Formula; System; Method; Remark; Result
a-InGaZnO₄ at a low density of 5.53 g/cm³; "O atom (bonded to 2 In and 1 Ga; 3.02 Å from the defect) at an O vacancy holding two H (charge +2; as one H on metal and a hydroxyl; the missing O was bonded to 4 In; nearest metals In at 2.3 Å, In at 2.3 Å, In at 2.3 Å, In at 2.6 Å and Ga at 3.6 Å)"; LAK on r2SCAN geometries; "such values missed their lab check; a learned potential made the glass"; ¹⁷O quadrupole coupling C_Q (eQV_zz/h) 4.65 MHz
amorphous multicomponent oxide with In, Ga and Zn cations in a mole ratio of 10:1:1; "O atom (bonded to 3 In and 1 Zn; 3.58 Å from the defect) at interstitial H (charge +1; as a hydroxyl; nearest metals In at 2.5 Å, In at 2.6 Å, In at 2.7 Å, In at 2.9 Å and In at 3.1 Å)"; LAK on r2SCAN geometries; "such values missed their lab check; a learned potential made the glass; includes a lasting rearrangement of the glass"; ¹⁷O quadrupole coupling C_Q (eQV_zz/h) -1.89 MHz
amorphous multicomponent oxide with In, Ga and Zn cations in a mole ratio of 3:1:2; "O atom (bonded to 2 In and 2 Zn; 3.40 Å from the defect) at an O vacancy (charge 0; the missing O was bonded to 2 In and 1 Ga; nearest metals In at 1.7 Å, In at 2.3 Å, Ga at 2.4 Å, Ga at 3.1 Å and Zn at 3.5 Å)"; r2SCAN meta-GGA; "such values missed their lab check; a learned potential made the glass; it may ionize in a larger cell; the sign means little, as η is near 1"; "¹⁷O quadrupole coupling C_Q (eQV_zz/h) -2.08 MHz; electric field gradient asymmetry parameter 0.99"
amorphous multicomponent oxide with In, Ga and Zn cations in a mole ratio of 2:2:1; O atom (bonded to 1 In, 1 Ga and 1 Zn at 1.81 to 2.07 Å), defect-free, melt-quenched sample 4; r2SCAN with semicore states; "such values missed their lab check; a learned potential made the glass"; ¹⁷O quadrupole coupling C_Q (eQV_zz/h) -4.92 MHz